Tm3Ni6Ga2 [Im-3m] by r2SCAN meta-GGA => Tc (μ* = 0.10, no 4f moments) 0.41 K, Tc (μ* = 0.16, no 4f moments) 0.00 K